hexafluorobutadiene adsorbed on bare wurtzite ZnO(10-10), molecular adsorption, coverage 0.75 nm⁻² by r²SCAN+rVV10 (remark: a bond of the surface opens) => adsorbate charge state from Bader charge analysis (net charge, electron gain negative) -0.04 e, change in vacuum level on adsorption 0.48 eV
pristine molybdenum (110) substrate, surface Mo atom (bonded to 10 Mo, and to Br of the adsorbate; level with the adsorbate-free surface's top heavy atom; one of 3 alike) beside adsorbed atomic Br, surface coverage 0.89 nm⁻² by r²SCAN on r²SCAN+rVV10 geometries => ground-state partial charge on Mo from Bader analysis 0.09 e, Mo Bader charge (core-hole state, incl. hole charge) -0.34 e
Mg-doped BaZrO₃ perovskite (1 Mg replacing Ba per 8 f.u.), stress-free, space group Amm2, pseudocubic axes a ≤ b ≤ c, single domain at 0 K and fixed strain by DFT-LDA (remark: the same calculation in r2SCAN+rVV10 missed its lab check; the cell is polar, so this may be a frozen ferroelectric's response) => lowest principal static dielectric constant 30.3, intermediate principal component of the diagonalized static dielectric tensor 34.4, highest principal value of the static permittivity tensor 36.2
HfZrO4 in Pc, Mg on Hf's site next to Ti on Hf's site, polar orthorhombic phase, Hf and Zr in alternate (001) planes, charge 0, atom: O with 1 O at 1.50 Å, 1 Mg at 2.03 Å and 2 Zr at 2.34 to 2.36 Å, 2.0 Å from the defect by HSE06 ΔSCF on r²SCAN geometries (remark: such values missed their lab check) => O 1s binding energy shift with respect to the corresponding site in the pristine bulk 2.24 eV, O 1s core-level binding energy shift relative to the average over O sites in the perfect crystal 2.47 eV
cleavage of the Si–N bond of the silicon nitride cluster model SiF₃-N(SiH₃)₂ by HF in aqueous solution, associative attack at 1 molar etchant, with 2 more water molecules included explicitly by PBE0-D3(BJ)/SMD//B3LYP-D4 (remark: this method missed its lab check; no saddle was found, so a constrained structure stands in for it) => fourth transition-state free energy with respect to infinitely separated reactants (silicon–nitrogen bond cleavage, 25 °C) -2.0 kJ/mol
aqueous half-reaction [GeF₂(OH)₄]²⁻ + 2 H⁺ + 2 e⁻ → [GeOF₂]²⁻ + 3 H₂O by DLPNO-CCSD(T)/CBS//B3LYP-D4 plus ωB97M-V/SMD solvation with no outer waters (remark: the same calculation in ωB97M-V/SMD missed its lab check; the method's mean absolute error on like measurements is 0.29 V) => standard reduction potential E° versus the standard hydrogen electrode -0.25 V
gas-phase dissociative ionization e⁻ + CrCp(CO)2(NO) → CrCp(CO)2 + NO⁺ + 2 e⁻ by ωB97M-V//ωB97X-D3(BJ) (remark: not checked against measurements; far from the other functionals; the double hybrid and the other functionals disagree) => 0 K thermochemical threshold energy 11.45 eV
Si0.5Ge0.5(100)-(2×1), with one H on each dimer atom, then modified (H replaced by F: 6.5 per nm²), recoil ejection of Si from the surface, kick along the outward normal to the Si atom and not to its ligands, which has 3 Si-F and 1 Si-Ge bonds to the surface or its ligands and lies 0.98 Å below the highest atom, 1.22 nm² cell at 0 K by RPBE on r²SCAN geometries (remark: not checked against measurements) => neutral Si removal energy at frozen geometry 16.21 eV
2H-aluminium nitride, nearest-neighbor B_{Al}–Si_{Al} pair, charge +1, C1 symmetry, local vibrational mode: the 2nd highest of 4 by r2SCAN meta-GGA (remark: may lie within the host's longitudinal optical band) => harmonic wavenumber 922 cm^-1, harmonic LVM frequency for ¹⁰B instead of ¹¹B at the defect B site 946 cm^-1
gaseous tert-butanethiol (tBuSH), S atom (bonded to H and C), isolated molecule by CCSD(T) with a fixed core hole on r²SCAN+rVV10 geometries => S 2p3/2 binding energy shift relative to S bonded to 2 H in gas-phase H₂S -1.31 eV
volume diffusion of chlorine in iridium by r²SCAN+rVV10 (remark: the same calculation in r2SCAN missed its lab check) => activation energy of diffusion, Ea, with any defect formation energy included 3.30 eV
Si(100)-(2×1), with one F on each dimer atom, etch step F2(g) → F (on a further Si) + F (on the site's own Si), with the surface's Si-Si (the named bond) parted (the first reaction of F2 near the Si-Si back bond of (*O)(*Si)(*SiF)SiF; O inserted in one of its back bonds), 1.18 nm² cell by r²SCAN+rVV10 => Δμz per cell (surface with adsorbed products − initial surface, z pointing out of the surface) -0.01 e Å
ZrN in Fm-3m, randomly placed Mo atoms on Zr sites, 2.9 per 100 lattice sites, or 6% of the Zr sites by DFT (PBEsol) => crystallographic density Dx 7.49 g/cm³, volume change relative to the perfect crystal with the same number of lattice sites (uncertainty at least 0.5 percentage points) -0.9 %
the reaction Al(N(CH3)2)2(Cp)* → Al(N(CH3)2)(Cp)* + N(CH3)2* on Al-terminated NiAl(100) by harmonic transition-state theory on optB88-vdW//rev-vdW-DF2 (remark: the same calculation in rev-vdW-DF2 missed its lab check on barriers) => log10 of the reactive sticking probability at 300 °C 0.0
TiAl in P4/mmm, L10 structure, in compression along [110], other stresses relaxed by r2SCAN meta-GGA (remark: not checked against measurements; approximate; only a few wavevectors were tested) => elastic-instability-limited theoretical strength (true stress) 30.2 GPa, engineering compression strain at which the crystal first becomes unstable 12.1 %
reaction Al(iPr-amd)I* → Al(iPr-amd)* + I* on Al-terminated Ni2Al3(10-11), iPr-amd: N,N'-diisopropylacetamidinate by harmonic transition-state theory on RPBE//rev-vdW-DF2 => lg(k_fwd/s⁻¹) at 200 °C 13.0, lg(k_fwd/s⁻¹) at 300 °C 13.1, lg(k_fwd/s⁻¹) at 400 °C 13.1, log10 of the backward rate constant in site⁻¹ s⁻¹ at 300 °C and unit coverages 11.7